SevenNet-0 (machine-learned potential) gives NbW<sub>4</sub> [I4/mmm, #139] a single-crystal elastic constant C44 of 23.83 GPa, a Poisson's ratio ν<sub>H</sub> in the Hill approximation of 0.438, a polycrystalline longitudinal sound velocity of 4.135 km s⁻¹, an aggregate shear-wave velocity V<sub>S</sub> of 1.377 km s⁻¹ and an elastic Debye temperature θ<sub>D</sub> of 182.8 K.